Computed values

- V2MoSi6 (space group C222): DFT-r2SCAN electrons per atom (filled shells, V 3d) 4.2, band centre from the Fermi level (filled shells, V 3d) -2.06 eV, electrons per atom (filled shells, Mo 4d) 5.7, band centre from the Fermi level (filled shells, Mo 4d) -3.24 eV, electrons per atom (filled shells, Si 3p) 2.7, band centre from the Fermi level (filled shells, Si 3p) -4.85 eV
- tetragonal tantalum ruthenium silicide (Ta2RuSi2) (space group P4/mbm, tetragonal): DFT-r2SCAN states at the Fermi level 0.15 per eV per atom
- orthorhombic tungsten molybdenum telluride (WMoTe4) (space group Cmm2, orthorhombic): r2SCAN+rVV10 electrons per atom (filled shells, W 5d) 5.2, band centre from the valence band top (filled shells, W 5d) -2.40 eV, electrons per atom (filled shells, Mo 4d) 5.5, band centre from the valence band top (filled shells, Mo 4d) -2.22 eV, electrons per atom (filled shells, Te 5s) 1.8, band centre from the valence band top (filled shells, Te 5s) -11.31 eV
- cubic intermetallic ScHfCoRu (space group F-43m, cubic): DFT-r2SCAN states at Fermi level with spin-orbit coupling 0.29 per eV per atom, cohesive energy with spin-orbit coupling 5.76 eV/atom
- LaYCo (space group P21/m): DFT-r2SCAN electrons per atom (filled shells, La 5d) 2.6, band centre from the Fermi level (filled shells, La 5d) -1.75 eV, electrons per atom (filled shells, La 4f) 0.2, band centre from the Fermi level (filled shells, La 4f) -1.39 eV, electrons per atom (filled shells, Y 4d) 1.9, band centre from the Fermi level (filled shells, Y 4d) -1.43 eV
- monoclinic nickel manganese oxide (NiMn5O12) (space group C2/m, monoclinic): r2SCAN+U+rVV10 electrons per atom (filled shells, Ni 3d) 8.0, band centre from the valence band top (filled shells, Ni 3d) -3.68 eV, electrons per atom (filled shells, Mn 3d) 4.8, band centre from the valence band top (filled shells, Mn 3d) -3.86 eV, electrons per atom (filled shells, O 2p) 4.8, band centre from the valence band top (filled shells, O 2p) -2.93 eV
- AcScIrO6 (space group P312): DFT-r2SCAN field gradient Vzz (O) 7.56 ×10²¹ V/m², field gradient's asymmetry (O) 0.23, quadrupole coupling size (O) 4.68 MHz, highest NQR line (O) 1.39 MHz
- trigonal potassium nickel ruthenium bromide (KNiRuBr6) (space group P312, trigonal): DFT-HSE06 sizes of the largest moments within atomic spheres (Ni) 1.65 μB, sizes of the largest moments within atomic spheres (Ru) 0.78 μB
- Nb3Ru4Zn (space group I4/mmm): DFT-r2SCAN absorption of a small sphere in water (400 to 700 nm) 6.9 μm²/μm³, absorption of a small sphere in water (700 to 1350 nm) 2.8 μm²/μm³
- Sc2ZrPd4Ge4 (space group Immm): DFT-r2SCAN colour CIELAB (L*) 76, colour CIELAB (a*) 0.00, colour CIELAB (b*) 1, colour CIELAB (C*) 1
- C14H15N3OS2 (space group P-1): r2SCAN+rVV10 hole mass (at 5° from b) 10 m_e, hole mass (at 5° from the normal to the bc plane) 26 m_e
- monoclinic sodium gadolinium osmium oxide (NaGd2OsO6) (space group P21/c, monoclinic): DFT-r2SCAN electron density of states mass 8.1 m_e, effective density of conduction states at 300 K 5.8e+20 per cm³, distance to the next conduction band of its spin 0.00 eV, hole mass 4.6 m_e, hole density of states mass 7.5 m_e, effective density of valence states at 300 K 5.2e+20 per cm³
- tetragonal strontium zinc indium silicide (Sr2Zn4InSi3) (space group P-4m2, tetragonal): DFT-r2SCAN electrons per atom (filled shells, Zn 3d) 10, band centre from the Fermi level (filled shells, Zn 3d) -7.77 eV, electrons per atom (filled shells, In 5s) 1.4, band centre from the Fermi level (filled shells, In 5s) -5.76 eV, electrons per atom (filled shells, In 5p) 2.8, band centre from the Fermi level (filled shells, In 5p) -3.27 eV
- rhombohedral potassium thallium praseodymium iodide (KTl2PrI6) (space group R3, rhombohedral): r2SCAN+rVV10 electron mass (in the ab plane) 4.4 m_e, electron mass (along c) 2.1 m_e
- orthorhombic intermetallic Ru5PtGa6 (space group Immm, orthorhombic): DFT-r2SCAN interband ε2 (3 eV) 12, interband ε2 (5 eV) 6.4
- monoclinic C12H12CuN2O6 (space group Cc, monoclinic): DFT-HSE06 sizes of the largest moments within atomic spheres (Cu) 0.74 μB